* Ni<sub>3</sub>LiO<sub>4</sub> (space group Pm-3m): r2SCAN+U (remark: the magnetic order is undecided) magnetic moment 0.2 μB/atom
* SrPd2Ge2 (space group I4/mmm): DFT (r2SCAN) magnetic moment 0.0 μB/atom
* SnInBa (space group P6<sub>3</sub>mc): hybrid DFT (HSE06) magnetic moment 0.0 μB/atom
* InLiI (space group P-1): DFT (r2SCAN) magnetic moment 0.0 μB/atom
* YbPd3S4 (space group Pm-3n): DFT (r2SCAN) (remark: the magnetic order is undecided) magnetic moment 0.1 μB/atom
* SrTlPS<sub>4</sub> (space group P2<sub>1</sub>/m): r2SCAN+rVV10 magnetic moment 0.0 μB/atom
* NiNa<sub>2</sub>As<sub>2</sub> (space group Cmcm): DFT (r2SCAN) magnetic moment 0.0 μB/atom
* Cu3MgS8 (space group P2/m): DFT (r2SCAN) magnetic moment 0.0 μB/atom
* AlLaPbS<sub>4</sub> (space group P2<sub>1</sub>): DFT (r2SCAN) magnetic moment 0.0 μB/atom
* half-Heusler PdTiSb: DFT (r2SCAN) (remark: the magnetic order is undecided) magnetic moment 0.0 μB/atom
* 2H-NbTe2 (space group P63/mmc): r2SCAN+rVV10 (remark: the magnetic order is undecided) magnetic moment 0.0 μB/atom
* Lu2RhIr (space group Amm2): DFT (r2SCAN) magnetic moment 0.0 μB/atom
* Ta<sub>3</sub>KTe<sub>3</sub> (space group P2<sub>1</sub>/m): r2SCAN+rVV10 magnetic moment 0.0 μB/atom
* L12-ordered PtFe<sub>3</sub>: DFT (r2SCAN) magnetic moment 2.3 μB/atom [experiment: saturation moment per atom = 2.24 μB (Cu3Au type, 0 K, ordered state)]
* SnTiO<sub>4</sub> (space group Cmmm): DFT (r2SCAN) magnetic moment 0.0 μB/atom
* Ga<sub>3</sub>Ca<sub>4</sub>Si<sub>5</sub> (space group P-6m2): DFT (r2SCAN) magnetic moment 0.0 μB/atom
* InBa<sub>3</sub>Sb<sub>3</sub> (space group C2/m): BEEF-vdW magnetic moment 0.0 μB/atom
* Ba2ZnTeO6 (space group Fm-3m): DFT (r2SCAN) magnetic moment 0.0 μB/atom
* ZrBr2 (space group P63/mmc): rev-vdW-DF2 magnetic moment 0.0 μB/atom
* Be<sub>4</sub>PtIr<sub>5</sub> (space group P4/mmm): DFT (r2SCAN) magnetic moment 0.0 μB/atom
* LuAlF6 (space group P21/c): DFT (r2SCAN) magnetic moment 0.0 μB/atom
* In<sub>2</sub>BaP<sub>2</sub> (space group P6<sub>3</sub>/mmc): DFT (r2SCAN) magnetic moment 0.0 μB/atom
* Ni5Al4Sn (space group P4/mmm): DFT-PBEsol magnetic moment 0.0 μB/atom
* YRbSe<sub>4</sub> (space group P4/nbm): r2SCAN+rVV10 magnetic moment 0.0 μB/atom